Calculated properties

Task: estimate the r2SCAN+rVV10 with HSE06 band edges result for F-43m BeS(111)B on C2/c Y2SiO5(10-1).
Answer: valence offset (film less substrate) 2.87 eV and conduction offset (film less substrate) 0.39 eV

Task: estimate the r2SCAN+rVV10 with HSE06 band edges result for the orthorhombic SrCO3(100)/rhombohedral YOF(0001) interface.
Answer: valence offset (film less substrate) -0.26 eV and conduction offset (film less substrate) -0.52 eV

Task: estimate the r2SCAN+rVV10 with HSE06 band edges result for the orthorhombic AlGaN2(100) [wurtzite (11-20)]/orthorhombic FeP2(010) interface.
Answer: valence offset (film less substrate) -0.94 eV and conduction offset (film less substrate) 1.83 eV

Q: What does r2SCAN+rVV10 with dielectric-dependent hybrid r2SCAN band edges give for the cubic GaAs(110)/tetragonal InGaAs2(100) [zincblende (110)] interface, coincidence cell 3 (remark: this method missed its lab check)?
A: The valence offset (film less substrate) is -0.12 eV and the conduction offset (film less substrate) is 0.64 eV.

Q: What does r2SCAN+rVV10 give for the chalcopyrite MgGeP2(001)/tetragonal CdSnP2(100) interface (remark: not checked against measurements)?
A: The valence offset (film less substrate) is -0.28 eV and the conduction offset (film less substrate) is 0.57 eV.

Q: What does r2SCAN+rVV10 with HSE06 band edges give for the rock-salt KI(100)/tetragonal WO3(001) interface?
A: The valence offset (film less substrate) is 1.76 eV and the conduction offset (film less substrate) is 4.81 eV.

Q: What does r2SCAN+rVV10 with HSE06 band edges give for the cubic PbS(100)/cation-ordered rock-salt Li3NbO4(100) interface?
A: The valence offset (film less substrate) is 2.71 eV.

Task: estimate the r2SCAN+rVV10 with HSE06 band edges result for the tetragonal HgCdTe2(100) [zincblende (110)]/trigonal Si3N4(10-10) interface.
Answer: valence offset (film less substrate) 1.03 eV and conduction offset (film less substrate) -4.68 eV

Task: estimate the r2SCAN+rVV10 with HSE06 band edges result for the rhombohedral InGaZnO4(11-20)/rhombohedral TlBiS2(01-12) interface.
Answer: valence offset (film less substrate) -1.94 eV

Q: What does r2SCAN+rVV10 give for the tetragonal InGaP2(001) [zincblende (100)]/cubic CuBr(100) interface, coincidence cell 2 (remark: not checked against measurements)?
A: The valence offset (film less substrate) is -0.98 eV and the conduction offset (film less substrate) is -0.47 eV.

Q: What does r2SCAN+rVV10 with HSE06 band edges give for Cmc21 Ag5SbS4(110) on C2/m ZnV2O6(10-1)?
A: The valence offset (film less substrate) is 1.96 eV and the conduction offset (film less substrate) is -0.15 eV.

Task: estimate the r2SCAN+rVV10 with HSE06 band edges result for the tetragonal CdZnTe2(100) [zincblende (110)]/monoclinic Cu2GeSe3(010) interface.
Answer: valence offset (film less substrate) -0.60 eV and conduction offset (film less substrate) 0.45 eV

Q: What does r2SCAN+rVV10 with HSE06 band edges give for the monoclinic HfSe3(001)/tetragonal Si3Ge(112) [diamond structure (110)] interface?
A: The valence offset (film less substrate) is -0.39 eV and the conduction offset (film less substrate) is -0.38 eV.

Q: What does r2SCAN+rVV10 with HSE06 band edges give for P-421m BaSe3(100) on F-43m ZnTe(111)B?
A: The valence offset (film less substrate) is -0.59 eV and the conduction offset (film less substrate) is -0.76 eV.

Task: estimate the r2SCAN+rVV10 with HSE06 band edges result for the tetragonal SmSF(001)/rhombohedral CuRhO2(01-12) interface (remark: 4f levels left out).
Answer: valence offset (film less substrate) -0.97 eV and conduction offset (film less substrate) -1.22 eV

Task: estimate the r2SCAN+rVV10 with HSE06 band edges result for the tetragonal HfO2(100)/hexagonal NaO(10-10) interface.
Answer: valence offset (film less substrate) -1.08 eV and conduction offset (film less substrate) 1.25 eV

Task: estimate the HSE06 result for I-42d CuGaSe2(110) on I-42d CuInS2(110).
Answer: valence offset (film less substrate) 0.24 eV

Q: What does r2SCAN+rVV10 with HSE06 band edges give for the orthorhombic ScAlN2(010) [wurtzite (10-10)]/cubic PbTe(100) interface?
A: The valence offset (film less substrate) is -1.14 eV.

Q: What does r2SCAN+rVV10 with HSE06 band edges give for the rhombohedral NaHoS2(0001)/antifluorite Mg2Si(111) interface (remark: 4f levels left out)?
A: The valence offset (film less substrate) is -2.20 eV and the conduction offset (film less substrate) is 0.37 eV.

Task: estimate the r2SCAN+rVV10 with HSE06 band edges result for Ia-3 Dy2O3(110) on Pca21 ZrO2(110) (remark: 4f levels left out).
Answer: valence offset (film less substrate) -0.17 eV and conduction offset (film less substrate) -0.18 eV

Q: What does r2SCAN+rVV10 with dielectric-dependent hybrid r2SCAN band edges give for the tetragonal ZnGeP2(101)/tetragonal CuInS2(101) interface, coincidence cell 2 (remark: this method missed its lab check)?
A: The valence offset (film less substrate) is 0.27 eV and the conduction offset (film less substrate) is 0.99 eV.

Task: estimate the r2SCAN+rVV10 with HSE06 band edges result for R-3c AlF3(01-12) on Fm-3m RbI(110).
Answer: valence offset (film less substrate) -5.53 eV and conduction offset (film less substrate) 0.61 eV

Q: What does r2SCAN+rVV10 with HSE06 band edges give for Pnnm RuSb2(110) on Cmcm InPO4(001)?
A: The valence offset (film less substrate) is 1.85 eV and the conduction offset (film less substrate) is -2.15 eV.

Task: estimate the r2SCAN+rVV10 with dielectric-dependent hybrid r2SCAN band edges result for the tetragonal CdSnP2(100)/chalcopyrite CuAlTe2(001) interface, coincidence cell 2 (remark: not checked against measurements).
Answer: valence offset (film less substrate) -0.62 eV and conduction offset (film less substrate) -1.56 eV